DFT results

| Compound | Space group | Case | expt. | Theory | Remark | Result |
|---|---|---|---|---|---|---|
| tetragonal ordered SrTa0.5Nb0.5O3 | P4/mmm, tetragonal | - | - | OFR2 | - | density of states within about 0.4 eV of the Fermi energy 0.231 states/eV per atom |
| cubic MoV | Fd-3m, cubic | - | - | DFT (LDA) | - | density of states within about 0.4 eV of the Fermi energy 0.866 states/eV per atom |
| La4PdAg3 | P4/mmm | - | - | r²SCAN+D3(BJ)-ATM+SOC | - | density of states within about 0.4 eV of the Fermi energy 0.914 states/eV per atom |
| tetragonal Ca5Ge3H | I4/mcm, tetragonal | neutral missing H atom, 36-atom host supercell | - | HSE12s | - | density of states within about 0.4 eV of the Fermi energy 0.417 states/eV per atom |
| cubic AlCo4Nb | F-43m, cubic | Zn on the Al site, on 1 of 4 sublattice sites | - | HSE12s | - | density of states within about 0.4 eV of the Fermi energy 0.240 states/eV per atom; spin polarization P close to the Fermi level 13.95 %; total magnetic moment per cell 23.32 μB; largest local magnetic moment (spin contribution) 2.241 μB |
| MgLa4Zn | P4/mmm | neutral Zn vacancy, 24-atom cell | - | DFT-HSE06 | - | density of states within about 0.4 eV of the Fermi energy 0.985 states/eV per atom |
| hexagonal Rh5W | P-62m, hexagonal | neutral missing W atom, 36-atom host supercell | - | DFT-r2SCAN | - | density of states within about 0.4 eV of the Fermi energy 1.096 states/eV per atom |
| triclinic AsCa2Rh2 | P-1, triclinic | Bi on the As site, on 1 of 6 sublattice sites | - | DFT-PBEsol | - | density of states within about 0.4 eV of the Fermi energy 0.395 states/eV per atom |
| tetragonal B2La2N2NiRh | P-4m2, tetragonal | neutral missing N atom, 32-atom host supercell | - | DFT-HSE06 | - | density of states within about 0.4 eV of the Fermi energy 0.251 states/eV per atom |
| rhombohedral Hf4InTe8 | R-3m, rhombohedral | - | - | DFT-PBEsol | - | density of states within about 0.4 eV of the Fermi energy 0.351 states/eV per atom |
| cubic AlCo2Fe | Fm-3m, cubic | Cd on the Al site, on 1 of 8 sublattice sites | - | r²SCAN+rVV10 | - | density of states within about 0.4 eV of the Fermi energy 0.463 states/eV per atom; spin polarization P close to the Fermi level -22.12 %; largest local magnetic moment (spin contribution) 2.966 μB |
| orthorhombic AsCu3S2Se2 | Fmm2, orthorhombic | Ge on the As site, on 1 of 4 sublattice sites | - | DFT-HSE06 | - | density of states within about 0.4 eV of the Fermi energy 0.241 states/eV per atom |
| B2 PdAl | Pm-3m | Hf substituting for Pd, 3.7% Hf | - | BEEF-vdW | - | density of states within about 0.4 eV of the Fermi energy 0.353 states/eV per atom |
| monoclinic HfSeTe | Pm, monoclinic | Sb on the Se site (site 2 of 4), on 1 of 8 sublattice sites | - | DFT-r2SCAN | - | density of states within about 0.4 eV of the Fermi energy 0.197 states/eV per atom |
| rhombohedral Ca3LaNi8 | R3m, rhombohedral | neutral missing Ca atom (next to 1 Ca, 3 La and 12 Ni), 36-atom host supercell | - | DFT-HSE06 | - | density of states within about 0.4 eV of the Fermi energy 0.433 states/eV per atom |
| Ca5Ga2Al | Fmmm | - | - | DFT-HSE06 | - | density of states within about 0.4 eV of the Fermi energy 0.552 states/eV per atom |
| FeB-type GeZr | - | - | - | DFT-HSE06 | doubtful: the average over energy may be far from the value at the Fermi level itself, and can even change the other way | density of states within about 0.4 eV of the Fermi energy 0.227 states/eV per atom |
| tetragonal AlFe3 | P4/mmm, tetragonal | - | AlFe3 (bcc, CsCl superlattice): ordered moment = 1.46 μB (for Fe, Fe I site) | DFT-r2SCAN | - | density of states within about 0.4 eV of the Fermi energy 0.521 states/eV per atom; spin polarization P close to the Fermi level -33.78 %; largest local magnetic moment (spin contribution) 2.756 μB |
| tetragonal AlCa2Ge4Pt3 | P-4m2, tetragonal | neutral missing Pt atom (4-fold site), 30-atom host supercell | - | DFT-PBEsol | - | density of states within about 0.4 eV of the Fermi energy 0.403 states/eV per atom |
| monoclinic AlBaCu2 | C2/m, monoclinic | - | - | DFT-HSE06 | doubtful | density of states within about 0.4 eV of the Fermi energy 0.508 states/eV per atom |
| monoclinic N6Sc3TaTi2 | C2/m, monoclinic | neutral missing Sc atom (site 2 of 2), 36-atom host supercell | - | HSEsol | - | density of states within about 0.4 eV of the Fermi energy 0.223 states/eV per atom |
| NiAgCu6 | Pm | - | - | WC | - | density of states within about 0.4 eV of the Fermi energy 0.440 states/eV per atom |
| tetragonal NbPtRh2 | P4/mmm, tetragonal | neutral missing Pt atom, 32-atom host supercell | - | r²SCAN+D3(BJ) | - | density of states within about 0.4 eV of the Fermi energy 0.561 states/eV per atom |
| half-Heusler MgPdSb | - | Sn on the Sb site, 5% Sn doping | - | DFT-r2SCAN | - | density of states within about 0.4 eV of the Fermi energy 0.373 states/eV per atom |
| tetragonal Ga9ScY2 | P4/mmm, tetragonal | neutral missing Y atom, 48-atom host supercell | - | HISS | - | density of states within about 0.4 eV of the Fermi energy 0.319 states/eV per atom |
| hexagonal AlHg3Sr2 | P-6m2, hexagonal | - | - | SG4 | - | density of states within about 0.4 eV of the Fermi energy 0.524 states/eV per atom |
| orthorhombic CuGe2LaNi | Cmme, orthorhombic | - | - | MS-PBEl | - | density of states within about 0.4 eV of the Fermi energy 0.427 states/eV per atom |
| β-Ge2Mo | I4/mmm, tetragonal | Pb on the Mo site, 11.1% Pb doping | - | r²SCAN+SOC | - | density of states within about 0.4 eV of the Fermi energy 0.302 states/eV per atom |
| orthorhombic O5RuW | Pmma, orthorhombic | - | - | DFT-PBEsol | - | density of states within about 0.4 eV of the Fermi energy 0.259 states/eV per atom; shear modulus (VRH average) 86.11 GPa; aggregate Young's modulus Y (VRH) 226.3 GPa; Poisson's ratio (Hill) 0.314; longitudinal wave speed cL in a polycrystal 6.861 km s⁻¹; shear sound speed (polycrystalline) 3.573 km s⁻¹ |
| tetragonal AlRh3 | P4/mbm, tetragonal | - | - | DFT (LDA) | - | density of states within about 0.4 eV of the Fermi energy 0.881 states/eV per atom |
| L12 MnNi3 | Pm-3m | Cr substituting for Ni, 1 in 24 | - | DFT-r2SCAN | - | density of states within about 0.4 eV of the Fermi energy 0.703 states/eV per atom; spin polarization P close to the Fermi level -13.48 %; largest local magnetic moment (spin contribution) 3.619 μB |
| trigonal AuIn3Rh2Y3 | P31m, trigonal | neutral Au antisite on the Rh site, 27-atom host supercell | - | HISS | - | density of states within about 0.4 eV of the Fermi energy 0.488 states/eV per atom |